Calculated properties

At the r2SCAN+rVV10 level, the reaction O-H* + SiPh(OMe)3 → O-Si(OMe)3* + C6H6 (first ligand exchange) on α-cristobalite SiO2(101) with 4.9 single silanols per nm² (1.63 nm² cell) shows a Bader charge of the reacting O atom at the transition state of -1.54 e, a Bader charge of the reacting H atom at the transition state of 0.43 e, a Bader charge of the reacting Si atom at the transition state of 3.25 e and a Bader charge of the reacting C atom at the transition state of -0.66 e.